Q: What does HSE06 hybrid DFT give for the (N_O–N_O) defect complex in bixbyite In2O3 (minimum-energy configuration at every charge state) (remark: the supercell may bias an open shell's anisotropy; not checked against measurements)?
A: The minimum dE_f/dε over defect orientations for biaxial tensile strain in the (001) plane, q = +3, EF at the VBM is -191 meV/%, the upper bound over defect orientations of the formation energy change per unit tensile biaxial strain in the (001) plane, charge +3, Fermi level at VBM is -103 meV/%, the rate of change of the formation energy with uniaxial-stress tensile strain along [110], q = +3, Fermi energy at the valence band edge, lowest value over orientations is -69 meV/% and the strain coefficient of the formation energy (tension positive) for uniaxial loading along [110] with free lateral relaxation, most positive over orientations, charge +3, Fermi level at EV is -1 meV/%.

Task: estimate the DD-r²SCAN result for W on Hf's site next to interstitial H in monoclinic HfO2 [P21/c] (in its lowest form at each charge) (remark: the supercell may bias an open shell's anisotropy; not checked against measurements).
Answer: rate of change of the formation energy with equibiaxial tensile strain in (001), charge +1, Fermi level at the top of the valence band 15 meV/% and strain coefficient of the formation energy for uniaxial stress along [100], tension positive, charge state q = +1, EF = VBM 27 meV/%

Task: estimate the r2SCAN meta-GGA result for a substitutional vanadium impurity at the Si site in β-Si3N4 (minimum-energy configuration at every charge state) (remark: the supercell may bias an open shell's anisotropy; not checked against measurements).
Answer: slope of the defect formation energy versus biaxial strain in the (001) plane (tensile positive) for charge state 0 -111 meV/%, rate of change of the formation energy with uniaxial-stress tensile strain along [100], q = 0, lowest value over orientations -48 meV/% and dE_f/dε for uniaxial stress ∥ [100] (ε > 0 in tension, q = 0, max. over orientations) -16 meV/%

Task: estimate the DD-r²SCAN result for the (V_In–Ga_Zn) defect complex in InGaZnO4 (indium gallium zinc oxide) [P2/m] (cation-ordered structure, lowest-energy configuration for each charge state) (remark: the supercell may bias an open shell's anisotropy; not checked against measurements).
Answer: rate of change of the formation energy with equibiaxial tensile strain in (001), charge -1, Fermi level at the top of the valence band 65 meV/% and strain coefficient of the formation energy for uniaxial stress along [100], tension positive, charge state q = -1, EF = VBM 46 meV/%

Q: What does HSE06 hybrid DFT give for N on O's site next to interstitial Cu in α-Al2O3 [R-3c] (in its lowest form at each charge) (remark: the supercell may bias an open shell's anisotropy; not checked against measurements)?
A: The rate of change of the formation energy with equibiaxial tensile strain in (001), charge +2, Fermi level at the top of the valence band is 4 meV/%, the rate of change of the formation energy with uniaxial-stress tensile strain along [100], q = +2, Fermi energy at the valence band edge, lowest value over orientations is -3 meV/% and the strain coefficient of the formation energy (tension positive) for uniaxial loading along [100] with free lateral relaxation, most positive over orientations, charge +2, Fermi level at EV is 9 meV/%.